Ge3SiTe5 [No. 166] by r²SCAN+rVV10 -> ρ_calc 5.63 g cm⁻³, energy above the lowest-energy combination of other phases 93 meV per atom, cohesion energy 3.26 eV per atom, DOS at the Fermi level 0.26 per eV per atom
Co2MnO5(OH) [No. 31] by r²SCAN+rVV10 -> ρ_calc 5.66 g cm⁻³, energy above the lowest-energy combination of other phases 38 meV per atom, cohesion energy 4.74 eV per atom, DOS at the Fermi level 0.49 per eV per atom
tin vanadium oxide Sn2VO5 [No. 12] by r²SCAN+U+rVV10 -> ρ_calc 6.39 g cm⁻³, energy above the lowest-energy combination of other phases 259 meV per atom, DOS at the Fermi level 0.23 per eV per atom
copper platinum chromium sulfide CuPt3CrS5 [No. 2] by r²SCAN+rVV10 -> ρ_calc 8.14 g cm⁻³, energy above the lowest-energy combination of other phases 36 meV per atom, cohesion energy 4.76 eV per atom, DOS at the Fermi level 0.12 per eV per atom
Fe2PtH [I4mm] by DFT (r2SCAN) -> ρ_calc 12.19 g cm⁻³, energy above the lowest-energy combination of other phases 102 meV per atom, cohesion energy 4.42 eV per atom, DOS at the Fermi level 0.33 per eV per atom
Ta3SiBi2 [No. 2], ISPIN = 1 by r²SCAN+rVV10 -> ρ_calc 12.29 g cm⁻³, cohesion energy 6.09 eV per atom, DOS at the Fermi level 0.407 per eV per atom
magnesium arsenide Mg6As [No. 12] by DFT (r2SCAN) -> ρ_calc 2.37 g cm⁻³, energy above the lowest-energy combination of other phases 55 meV per atom, cohesion energy 2.10 eV per atom, DOS at the Fermi level 0.27 per eV per atom
Mg2SiB48C2 [C222] by DFT (r2SCAN) -> ρ_calc 2.60 g cm⁻³, energy above the lowest-energy combination of other phases -3 meV per atom, cohesion energy 6.15 eV per atom
RuNF2 [Cc] by r²SCAN+rVV10 -> ρ_calc 5.32 g cm⁻³, energy above the lowest-energy combination of other phases 105 meV per atom, cohesion energy 4.47 eV per atom, DOS at the Fermi level 0.22 per eV per atom
anatase hafnia [No. 141], ISPIN = 1 by DFT (r2SCAN) -> ρ_calc 8.32 g cm⁻³, cohesion energy 7.78 eV per atom; vs lab value: HfO2 (monoclinic, P21/c): cohesive energy 7.81 eV per atom (atomization enthalpy at 298 K, thermochemical cycle); HfO2 (phase not stated): density 10.2 g/cm³
Sr2HfS3 [P63/mmc] by r²SCAN+rVV10 -> ρ_calc 5.55 g cm⁻³, energy above the lowest-energy combination of other phases 227 meV per atom, cohesion energy 5.31 eV per atom
Sn2TeO6 [No. 15], ISPIN = 1 by r²SCAN+rVV10 -> ρ_calc 6.99 g cm⁻³, cohesion energy 4.54 eV per atom